Calculated properties

formula	symmetry	case	functional	remark	result
TiV₄W	No. 216	-1% biaxial strain parallel to (001)	HSEsol	-	DOS within ~0.2 eV of EF 1.130 states/eV per atom; energy difference ΔE with respect to the unstrained lattice 1.293 meV per atom; average of the two in-plane principal stresses (tension taken as positive) -2.426 GPa
CaPtWO6	P312	-	DFT-PBEsol	-	heat of formation -1.90 eV/atom
Mg2Cd2SSe3	P3m1	-	DFT-HSE06	-	calculated electronic band gap 2.29 eV
Hf₂ZnNi₃Al₂	No. 115	-	LDA (VWN)	-	DOS within ~0.2 eV of EF 0.478 states/eV per atom
Cu₂ZrTe₃	No. 12	at 6 GPa	HSEsol	-	calculated electronic band gap 0.00 eV
Li₄AuI₂Cl	No. 10	-	r²SCAN+D3(BJ)-ATM+SOC	-	average volume per atom 22.0 Å^3/atom
SnHg2MgTe4	I-4	-	DFT-PBEsol	without LO-TO splitting	top zone-centre optical mode 226 cm-1
CuLi	No. 221	-	MS2	-	calculated electronic band gap 0.00 eV
CdHg₃ZnTe₅	No. 160	-	Stillinger-Weber (force field)	-	Voigt–Reuss–Hill shear modulus 16.41 GPa; isotropic Young's modulus in the Voigt–Reuss–Hill (VRH) scheme 43.88 GPa; single-crystal elastic constant C11 71.29 GPa; single-crystal elastic constant C12 34.62 GPa; single-crystal elastic constant C13 30.89 GPa; single-crystal elastic constant C33 68.78 GPa
RbNaZn2Sb2	P-3m1	-	TASK	-	mh* (harmonic average over directions) 0.163 m_0
PdPt₃	No. 139	-	DFT-PBEsol	-	average volume per atom 14.9 Å^3/atom
Sc₂ZrIn	No. 123	-	PET-OMAD-S (machine-learned potential)	doubtful: it relaxed to a cell whose proportions differ from the given one's by over 8%	Voigt–Reuss–Hill shear modulus 29.75 GPa; isotropic Young's modulus in the Voigt–Reuss–Hill (VRH) scheme 77.55 GPa; single-crystal elastic constant C11 108.7 GPa; single-crystal elastic constant C12 22.72 GPa; single-crystal elastic constant C13 62.49 GPa; single-crystal elastic constant C33 81.67 GPa
Na₂BaSnO₄	No. 121	-	MACE-MPA-0+D3(BJ) (machine-learned potential)	-	average volume per atom 16.2 Å^3/atom
Ba₂Cu₃AgO₄	No. 12	under uniaxial strain of -2% in the [010] direction	DFT-r2SCAN	-	a-axis lattice constant 11.62 Å; unit-cell parameter b 5.561 Å; lattice parameter c 5.898 Å; ρ_calc 6.278 g/cm^3; mean nearest-neighbour distance 2.003 Å; shortest Ag nearest-neighbour distance 2.101 Å
In₂AlAsSb₂	No. 156	+1% biaxial strain parallel to (0001)	PET-OMat-S (machine-learned potential)	-	energy difference ΔE with respect to the unstrained lattice 1.788 meV per atom; average of the two in-plane principal stresses (tension taken as positive) 0.887 GPa
BeSiBiSb	No. 9	-	PET-OMAD-S (machine-learned potential)	-	bulk modulus 53 GPa
MgCdZn₂Se₂S₂	No. 5	-0.75% biaxial strain parallel to (001)	MACE-MPA-0 (machine-learned potential)	-	average volume per atom 24.0 Å^3/atom
PbSn₄SeTe₄	No. 107	+1% biaxial strain parallel to (100)	DFT (LDA)	-	average volume per atom 30.4 Å^3/atom
CdZn₃SSe₃	No. 156	-	DFT-PBEsol	doubtful	static dielectric constant 10.3
Cd₂HgTe₃	No. 36	-	DFT-r2SCAN	-	calculated electronic band gap 0.64 eV
Pb₂MgSnTe₄	No. 99	with the lattice vectors of Pb₂CdSnTe₄	DFT-r2SCAN	-	mean nearest-neighbour distance 3.064 Å; average Mg-site bond length (6 nearest neighbors) 3.128 Å
GeSb₂S₄	No. 166	-1% biaxial strain parallel to (0001)	DFT-HSE06	-	calculated minimum direct band gap 0.773 eV
Ga2AlPN2	Imm2	-	PET-OMAD-S (machine-learned potential)	without LO-TO splitting	top zone-centre optical mode 602 cm-1
HfTaNbC₃	No. 156	-	PET-MAD-S 1.6 (machine-learned potential)	-	min. optical phonon freq. at Γ (imag. as negative) 98.96 cm-1
MgZn₂SSe₂	No. 119	-	PBEsol+D3(BJ)	-	mh* (harmonic average over directions) 0.346 m_0
Y2Cu2GeSn	P3m1	-	rMS-RPBEl	-	DOS within ~0.2 eV of EF 0.176 states/eV per atom
PdPtNi₂GeSi	No. 99	under uniaxial strain of -0.8% in the [110] direction	DFT-PBEsol	without LO-TO splitting	top zone-centre optical mode 417 cm-1
TiPd₇	No. 225	-1.5% biaxial strain parallel to (001)	GFN1-xTB (tight binding)	-	min. optical phonon freq. at Γ (imag. as negative) 39.19 cm-1
Li₃AuSe₂	No. 167	-	evGW@r²SCAN	-	calculated minimum direct band gap 3.790 eV
Zr₂VFe₃	No. 166	at 16 GPa	MACE-MPA-0 (machine-learned potential)	-	average volume per atom 13.8 Å^3/atom
CoMn₇	No. 225	-	DFT-HSE06	doubtful	longitudinal sound velocity vl (polycrystalline) 4.160 km/s; polycrystalline transverse sound velocity 2.571 km/s; Debye temperature from elastic wave velocities 331.2 K
LuAl₂N₃	No. 44	-	DFT-PBEsol	-	mh* (harmonic average over directions) 1.582 m_0; Voigt–Reuss–Hill shear modulus 65.92 GPa; isotropic Young's modulus in the Voigt–Reuss–Hill (VRH) scheme 175.0 GPa; Poisson's ratio from the Hill-averaged bulk and shear moduli 0.328; longitudinal sound velocity vl (polycrystalline) 6.466 km/s